First-principles data

Formula, Space group, System, Theory, Remark, Binding-energy shift of the As 3d photoemission peak from its position in the defect-free material [eV]
zinc-blende gallium arsenide, "F-43m, cubic", "substitutional N on the As site neighboring interstitial H, charge +1, atom: As with 4 Ga at 2.38 to 2.49 Å, 3.6 Å from the defect", PBEsol ΔSCF on r2SCAN geometries, such values missed their lab check; one k-point can split like atoms by about 0.3 eV, 0.36